BaPt$_2$Zn$_9$ in I4$_1$/amd, (210)-oriented surface by r2SCAN meta-GGA → surface energy 0.97 J/m2
Nb$_3$Si$_2$ in P4/mbm, (111)-oriented surface by r2SCAN meta-GGA → surface energy 2.31 J/m2
C6N16 in P63/m, (20-21) surface by r2SCAN+rVV10 → surface energy 0.17 J/m2
CuGeON in Pmc2$_1$, (110)-oriented surface by r2SCAN+rVV10 → surface energy 1.59 J/m2
RbSbS$_3$ in P2$_1$, (001)-oriented surface by r2SCAN+rVV10 → surface energy 0.28 J/m2
Ba$_8$Ca$_8$CrMo$_7$F$_{56}$ in P1, (01$\bar{1}$)-oriented surface by r2SCAN+U → surface energy 0.53 J/m2
AuPN$_2$ in I$\bar{4}$2d, (310)-oriented surface by r2SCAN meta-GGA → surface energy 0.82 J/m2
Fe$_3$Ni in Cmmm, (110)-oriented surface by r2SCAN meta-GGA → surface energy 2.54 J/m2
PbPo$_2$ in I4/mcm, (213)-oriented surface by r2SCAN+rVV10 → surface energy 0.38 J/m2
TaPt$_3$ in Pmmn, (021)-oriented surface by r2SCAN meta-GGA → surface energy 2.21 J/m2
Nb$_3$WMo$_6$ in P2$_1$/m, (011)-oriented surface by r2SCAN meta-GGA → surface energy 3.30 J/m2
ZrFeAl in Amm2, (011)-oriented surface by r2SCAN meta-GGA → surface energy 2.02 J/m2
wulfenite (PbMoO4) in I41/a, (112) surface by r2SCAN meta-GGA → surface energy 0.34 J/m2
LiSr$_2$Nb$_3$O$_{10}$ in I$\bar{4}$m2, (001)-oriented surface by r2SCAN meta-GGA → surface energy 0.38 J/m2
Ca$_2$InN in Cmcm, (041)-oriented surface by r2SCAN meta-GGA → surface energy 0.83 J/m2
Cu$_2$ZnSnTe$_2$Se$_2$ in C2, (120)-oriented surface by r2SCAN+rVV10 → surface energy 0.53 J/m2
Li$_3$AuS$_2$ in Ibam, (110)-oriented surface by r2SCAN+rVV10 → surface energy 0.69 J/m2
Ni15ZnSi24 in P3m1, (10-11) surface, no spin by r2SCAN meta-GGA → surface energy 1.64 J/m2
Mg$_8$Hg$_7$CdZn$_{16}$S$_{32}$ in P$\bar{4}$2m, (101)-oriented surface by r2SCAN meta-GGA → surface energy 0.49 J/m2
Pb$_2$CdBr$_6$ in P$\bar{3}$1m, (2$\bar{1}$$\bar{1}$2)-oriented surface by r2SCAN+rVV10 → surface energy 0.20 J/m2
La$_2$SnO$_5$ in Pnma, (210)-oriented surface by r2SCAN meta-GGA → surface energy 0.77 J/m2
InTeS in P21/c, (110) surface by r2SCAN+rVV10 → surface energy 0.32 J/m2
güggenite (Cu$_2$MgO$_3$), (021)-oriented surface by r2SCAN meta-GGA → surface energy 0.91 J/m2
LiNi$_6$Ga$_6$ in Immm, (001)-oriented surface, no spin by r2SCAN meta-GGA → surface energy 1.57 J/m2
V$_2$TcRu in Fm$\bar{3}$m, (211)-oriented surface by r2SCAN meta-GGA → surface energy 3.05 J/m2
EuH in Fm$\bar{3}$m, (211)-oriented surface by r2SCAN meta-GGA → surface energy 0.63 J/m2
LaAu$_2$In$_3$ in C2/m, (31$\bar{2}$)-oriented surface by r2SCAN meta-GGA → surface energy 0.87 J/m2
K$_2$Cd$_3$GeP$_4$ in P$\bar{3}$m1, (10$\bar{1}$0)-oriented surface by r2SCAN meta-GGA → surface energy 0.44 J/m2
Mg$_3$Al$_2$Ge$_3$ in Pnma, (001)-oriented surface by r2SCAN meta-GGA → surface energy 0.75 J/m2
AuSi in Pnma, (101) surface by r2SCAN+rVV10 → surface energy 0.99 J/m2
LuCu6O8 in Fm-3m, (211) surface by r2SCAN+U+rVV10 (remark: may be polar) → surface energy 1.43 J/m2
VIr2 in I41/amd, (118) surface by r2SCAN meta-GGA → surface energy 2.85 J/m2